{"formula": "SiC (carborundum)", "sg": "F-43m, cubic", "case": "stretched along [111], otherwise unconstrained", "xc": "r²SCAN", "length of the most stretched Si–C bond at 0% tensile strain [Å]": 1.886, "length of the most stretched Si–C bond at 1% tensile strain [Å]": 1.900, "length of the most stretched Si–C bond at 2.5% tensile strain [Å]": 1.923, "length of the most stretched Si–C bond at 5% tensile strain [Å]": 1.966, "length of the most stretched Si–C bond at 7.5% tensile strain [Å]": 2.015, "length of the most stretched Si–C bond at 10% tensile strain [Å]": 2.073}